Calculated properties

* amorphous InGaZnO4 of low density (5.53 g/cm³), O atom (bonded to 1 In and 2 Ga; 3.62 Å from the defect) at interstitial H (charge +1; as a hydroxyl; nearest metals Zn at 2.3 Å, Ga at 2.4 Å, Zn at 2.8 Å, Zn at 2.9 Å and Zn at 3.1 Å): HSE06 on r2SCAN geometries (remark: such values missed their lab check; a learned potential made the glass) ¹⁷O quadrupolar coupling constant C_Q 5.00 MHz